Simulation summary

## In2Bi (P63/mmc)
DFT (PBEsol) results
ΔEf: 0.00 eV/atom

## Cu15Te8 (P3m1)
DFT (r2SCAN) results
ΔEf: -0.06 eV/atom